| compound | system | functional | remark | result |
|---|---|---|---|---|
| low-density a-InGaZnO4 (ρ = 5.24 g/cm³) | In atom (with a share of the trapped electrons; neighbours O at 2.13, 2.22 and 2.32 Å; nearest metal Zn at 2.65 Å; 1.7 Å from the defect) at an O vacancy (charge 0; the missing O was bonded to 1 In and 2 Zn; nearest metals In at 1.7 Å, Zn at 1.7 Å, Zn at 2.9 Å, Ga at 3.1 Å and Ga at 3.3 Å) | DFT (r2SCAN) | a learned potential made the glass | gain of s electrons in the atom's sphere (relative to the same atom without the defect) 0.21 |
| c-In2O3 | N dopant on an O site (N_O), charge -1, C1 symmetry, local vibrational mode: the only one, mainly a stretch of In-N | DFT (r2SCAN) | its lab check passed, but had no case like this | harmonic wavenumber 702 cm-1; harmonic wavenumber (¹⁵N in place of ¹⁴N at the defect's N) 682 cm-1 |
| a-InGaZnO (In:Ga:Zn = 3:1:1) | O atom (bonded to 1 Ga and 2 Zn; 3.11 Å from the defect) at an O vacancy (charge 0; the missing O was bonded to 2 In and 1 Zn; nearest metals In at 1.3 Å, In at 2.2 Å, Zn at 2.8 Å, Ga at 3.2 Å and In at 3.5 Å) | DFT (r2SCAN) | such values missed their lab check; a learned potential made the glass; includes a lasting rearrangement of the glass | quadrupole coupling C_Q of ¹⁷O 4.30 MHz; field-gradient asymmetry η 0.74 |
| anatase TiO2 with 2 In for Ti and 2 Ta for Ti in 8 formula units | lowest arrangement found, stress-free, space group P-1, the ideal anatase cell's axes a ≤ b | DFT (PBEsol) | the same calculation in PBEsol on the r2SCAN+rVV10 structure missed its lab check | optical permittivity along a 5.49; optical permittivity along b 5.33; optical permittivity along c 5.15 |
| process Mo(NH3)F6(a) → Mo(NH2)(HF)F5(a) on a β-Mo2N(001) slab terminated by Mo/N | - | optB88-vdW//rev-vdW-DF2 | this method puts whole depositions too far uphill | reaction energy (each species adsorbed separately) 0.89 eV |
| alpha-quartz SiO2 | missing Si atom complexed with an interstitial H atom (V_Si–H_i), charge -3, C1 symmetry | RPBE at r²SCAN's lattice | may depend on the cell's size and k-points | bond length H-O (at the defect) 1.060 Å; distance H···O (to the nearest acceptor that the defect's H faces) 1.441 Å |
| AlOF (amorphous) | reaction Al* + 3 F* + Al(CH3)3(g) → Al vacancy + AlF2(CH3)(g) + AlF(CH3)2(g) at a top Al atom (originally bonded to 4 F and 2 O), in a rebuilt form of the surface, 1.39 nm² cell | HSE06-D3(BJ)//r²SCAN+rVV10 | r2SCAN+rVV10 missed its lab check on which materials etch; one site of one small amorphous model | overall reaction energy per atom removed 4.87 eV |
| free pair of neutral carbon and aluminum atoms | lowest electronic state found, relative to the separate atoms | scalar-relativistic r²SCAN | not checked against measurements | interaction energy (1.3 Å apart) 4.200 eV; interaction energy (1.4 Å apart) 1.138 eV; interaction energy (1.5 Å apart) -0.735 eV; interaction energy (1.6 Å apart) -2.109 eV |